At the PBE+D4 level, an isolated sheet of BiSbS₂I₂ (space group No. 31) (2 layers thick) shows an electron affinity χ of 4.01 eV.
At the HSEsol level, an isolated sheet of AuTlI₄ (space group No. 14) (1 ML) shows an electron affinity χ of 5.26 eV.
According to r²SCAN, La-site Sr in LaN₃O₆ (space group No. 160) (substituted fraction x = 1/5) has a substitution energy E_sub of 2.94 eV.
According to PET-OMat-S (machine-learned potential), Cd₂Mn₃Te₅ (space group No. 160) (remark: not the ground state; without LO-TO splitting) has a highest-frequency Γ mode without LO–TO splitting of 191 cm⁻¹.
According to PBEsol, the (001) surface of CdO (space group P42/mnm) (3.6 Å film) has a valence band maximum below the vacuum level of 6.12 eV.
According to PBE+D3(BJ), Mo2SSe3 (space group Cm) has a calculated lowest direct band-gap energy E_dir of 1.268 eV.
At the vdW-DF-cx level, the (100) surface of LaIr2Si2 (space group I4/mmm) (6.2 Å film) shows a density of states within about 0.2 eV of the Fermi energy of 0.625 states/eV per atom.
According to PBE+D3(BJ), an isolated sheet of rhombohedral BiI₃ (space group No. 148) (2 layers thick) has an electron affinity χ of 3.93 eV.
At the PBE level, TiPdAlAs (100) (space group No. 31) (d_slab = 5.4 Å) shows a γ_surf of 1.17 J m-2.
According to PBE, Sb substituting for In in PtIn2 (space group Fm-3m) (1 in 16) has a density of states within about 0.4 eV of the Fermi energy of 0.428 states/eV per atom.
According to HSE06@PBE, ferroelectric orthorhombic HfO₂ (010) (d_slab = 5.0 Å) has a valence band maximum below the vacuum level of 8.36 eV.
At the PBE level, a neutral Cl vacancy (next to 3 K and 3 Na) in K2NaCl3 (space group P-3m1) (24-atom cell, from the pure elements) shows an E_form of 4.46 eV.
At the SevenNet-0 (machine-learned potential) level, K2La2Si3CO12 (space group Pm) shows an E_form of -2.49 eV/atom.
According to PBE, IrCo₂ (001) (space group No. 15) (d_slab = 4.2 Å) has an avg. NN distance rNN of 2.490 Å, a slab thickness d between the centres of the outermost atoms of 2.033 Å and a minimum nearest-neighbour distance of 2.474 Å.
According to PBE, PtPdSi₂ (space group No. 31) has a unit-cell edge length a of 3.550 Å, a unit-cell edge length b of 5.649 Å and a c lattice constant of 6.071 Å.
At the PBE level, Ta₂AsP (010) (space group No. 44) (d_slab = 6.8 Å) shows an avg. NN distance rNN of 2.524 Å, a slab thickness d between the centres of the outermost atoms of 5.679 Å and a minimum nearest-neighbour distance of 2.485 Å.